Simulation summary

formula & space group & functional & result \\
\hline
AlB$_{6}$O$_{18}$ScSr$_{6}$ & R$\bar{3}$, rhombohedral & r2SCAN meta-GGA & peak center of the strongest Raman line 950 cm-1; integrated intensity of the strongest Raman line as a percentage of the total 19; differential Raman cross section per unit volume of the strongest line 19 ×10⁻⁹ per cm per sr; Raman scattering efficiency integrated over the whole spectrum 100 ×10⁻⁹ per cm per sr; average ion-clamped dielectric constant 3.07 \\
NiO$_{6}$PdY$_{2}$ & P2$_{1}$/c, monoclinic & r²SCAN+U & specific heat at constant volume at 298 K 0.444 J/g·K \\